Simulation summary

| Formula | Symmetry | System | Theory | Remark | Charge-state transition level (2+/3+) referenced to the VBM [eV] | Charge-state transition level (2+/3+) under the CBM [eV] | Charge-state transition level (+/2+) referenced to the VBM [eV] | Charge-state transition level (+/2+) under the CBM [eV] | Charge-state transition level (0/+) referenced to the VBM [eV] | Charge-state transition level (0/+) under the CBM [eV] |
|---|---|---|---|---|---|---|---|---|---|---|
| trigonal magnesium zinc phosphide Mg2ZnP2 | P3m1, No. 156 | phosphorus vacancy, site 1a at 0 0 0.61 | HSE | further charges may be stable | 0.08 | 1.57 | 0.21 | 1.44 | 1.27 | 0.38 |